Computed values

crystal	space group	case	functional	remark	result
TaRhSi	Pnma	electrons	HSE06+SOC	-	S at carrier concentration 1e+18 cm⁻³ and T = 300 K 9 uV/K; S at carrier concentration 1e+19 cm⁻³ and T = 300 K 9 uV/K; S at carrier concentration 1e+20 cm⁻³ and T = 300 K 8 uV/K; S at carrier concentration 1e+21 cm⁻³ and T = 300 K -11 uV/K
Cs2H6TeO6Cl2	No. 14	holes	r2SCAN+SOC	The holes are so heavy that they may hop rather than move in bands, which the calculation assumes	S at carrier concentration 1e+18 cm⁻³ and T = 300 K 762 uV/K; S at carrier concentration 1e+19 cm⁻³ and T = 300 K 564 uV/K; S at carrier concentration 1e+20 cm⁻³ and T = 300 K 365 uV/K; S at carrier concentration 1e+21 cm⁻³ and T = 300 K 165 uV/K
LiGaCl3	No. 62	-	r2SCAN	without LO-TO splitting	highest-frequency Γ mode without LO–TO splitting 370 cm^-1
YBiCu2O2Se2	No. 99	-	r2SCAN	-	high-frequency dielectric constant 9.64; phonon contribution to the static permittivity 30.3; refraction index 3.10; birefringence δ 0.217; sub-bandgap reflectance 0.263; electronic dipole polarizability 23.8 Å³ per formula unit
Ca2GaNbO6	No. 12	-	r2SCAN	-	low-frequency dielectric constant 34.3
tin telluride (SnTe)	No. 62	at T = 300 K	r2SCAN+rVV10	-	lattice thermal conductivity along the a axis within a single 100 nm grain 0.54 W/m-K; intragrain lattice thermal conductivity along b for a grain size of 100 nm 1.8 W/m-K; intragranular κ_lat along the c axis (grain size 100 nm) 1.2 W/m-K
wurtzite-derived Mg2SbN3	-	-	r2SCAN	-	heat of formation -0.53 eV per atom
PbCrO(BO3)	No. 62	-	r2SCAN+U and HSE06	-	low-frequency dielectric constant 10.8
VFe4AlSi2	No. 166	at T = 300 K	r2SCAN	-	cubic anharmonic force as a percentage of the harmonic force at classical thermal displacements 10; four-phonon share of heat-carrying phonon scattering in per cent 6; percentage contribution of tunneling to thermal conductivity 0.00
perovskite potassium magnesium fluoride	-	holes	HSE06+SOC	-	S at carrier concentration 1e+18 cm⁻³ and T = 900 K 906 uV/K; S at carrier concentration 1e+19 cm⁻³ and T = 900 K 708 uV/K; S at carrier concentration 1e+20 cm⁻³ and T = 900 K 510 uV/K; S at carrier concentration 1e+21 cm⁻³ and T = 900 K 312 uV/K
Y4Te3Se4	No. 12	-	r2SCAN+SOC	-	Seebeck coefficient α (undoped, direction of maximum σ, T = 900 K) -852 uV/K; Seebeck coefficient α without doping (second most conductive axis, T = 900 K) 723 uV/K; undoped Seebeck coefficient along the third-best conducting direction at 900 K 493 uV/K
Mn2InCr3Se8	No. 166	at T = 600 K	r2SCAN	-	lattice thermal conductivity κL 3.2 W/m-K; κL (isotopically pure) 3.2 W/m-K; polycrystalline lattice thermal conductivity (100 nm grain size) 2.0 W/m-K; phonon thermal diffusivity 1.8 mm²/s; ρc_v 1.81 MJ/(m³ K); heat-capacity-weighted anharmonic linewidth-to-frequency ratio in percent 2.1
Ba4TiP4	No. 218	-	r2SCAN+rVV10	-	specific heat cv at 298 K 0.293 J/(g K)
ErTi2Ga4	No. 139	-	r2SCAN	without LO-TO splitting	highest-frequency Γ mode without LO–TO splitting 284 cm^-1
Sc2SnTe4	C2/m	holes	HSE06+SOC	-	S at carrier concentration 1e+18 cm⁻³ and T = 300 K 374 uV/K; S at carrier concentration 1e+19 cm⁻³ and T = 300 K 193 uV/K; S at carrier concentration 1e+20 cm⁻³ and T = 300 K 65 uV/K
half-Heusler YAuSn	-	at T = 300 K	r2SCAN	-	frequency ω at which the normalized cumulative κL reaches 50% 37 cm^-1; frequency ω at which the normalized cumulative κL reaches 90% 110 cm^-1
Cs3CdCl5	I4/mcm	holes	r2SCAN+SOC	The holes are so heavy that they may hop rather than move in bands, which the calculation assumes	S at carrier concentration 1e+18 cm⁻³ and T = 900 K 803 uV/K; S at carrier concentration 1e+19 cm⁻³ and T = 900 K 605 uV/K; S at carrier concentration 1e+20 cm⁻³ and T = 900 K 406 uV/K; S at carrier concentration 1e+21 cm⁻³ and T = 900 K 204 uV/K
V2O3F	No. 74	-	r2SCAN+U	without LO-TO splitting	highest-frequency Γ mode without LO–TO splitting 726 cm^-1
gadolinium borate (GdBO3)	No. 15	-	r2SCAN	-	√⟨u_a²⟩ of Gd at 298 K 0.061 angstrom; root-mean-square displacement of gadolinium atoms along b at 298 K 0.062 angstrom; √⟨u_c²⟩ of Gd at 298 K 0.059 angstrom; √⟨u_a²⟩ of B at 298 K 0.065 angstrom; root-mean-square displacement of boron atoms along b at 298 K 0.065 angstrom; √⟨u_c²⟩ of B at 298 K 0.061 angstrom
MgFeF4	No. 65	-	r2SCAN+U	-	phonon contribution to the Helmholtz free energy (T = 50 K) 53 meV atom⁻¹; phonon contribution to the Helmholtz free energy (T = 100 K) 52 meV atom⁻¹; phonon contribution to the Helmholtz free energy (T = 200 K) 42 meV atom⁻¹; phonon contribution to the Helmholtz free energy (T = 298 K) 23 meV atom⁻¹; phonon contribution to the Helmholtz free energy (T = 600 K) -72 meV atom⁻¹; phonon contribution to the Helmholtz free energy (T = 1000 K) -257 meV atom⁻¹
YScS3	No. 62	at T = 300 K	r2SCAN	-	lattice thermal conductivity κL 2.3 W/m-K; κL (isotopically pure) 2.3 W/m-K; polycrystalline lattice thermal conductivity (100 nm grain size) 1.9 W/m-K; phonon thermal diffusivity 1.3 mm²/s; ρc_v 1.83 MJ/(m³ K); heat-capacity-weighted anharmonic linewidth-to-frequency ratio in percent 2.5
ordered Hf0.5Ti0.5O2	No. 2	at T = 300 K	r2SCAN	-	lattice thermal conductivity κL 5.4 W/m-K; κL (isotopically pure) 5.4 W/m-K; polycrystalline lattice thermal conductivity (100 nm grain size) 4.0 W/m-K; phonon thermal diffusivity 1.9 mm²/s; ρc_v 2.83 MJ/(m³ K); heat-capacity-weighted anharmonic linewidth-to-frequency ratio in percent 2.3
AgRu(PO4)2	No. 12	at T = 600 K	r2SCAN	-	lattice thermal conductivity κL 1.7 W/m-K; κL (isotopically pure) 1.7 W/m-K; polycrystalline lattice thermal conductivity (100 nm grain size) 1.6 W/m-K; phonon thermal diffusivity 0.57 mm²/s; ρc_v 2.89 MJ/(m³ K); heat-capacity-weighted anharmonic linewidth-to-frequency ratio in percent 6.6
ordered AuIn0.5Ga0.5O3	No. 15	-	r2SCAN	-	single-axis rms displacement u_rms (Au, 0 K) 0.027 angstrom; single-axis rms displacement u_rms (In, 0 K) 0.037 angstrom; single-axis rms displacement u_rms (Ga, 0 K) 0.037 angstrom; single-axis rms displacement u_rms (O, 0 K) 0.056 angstrom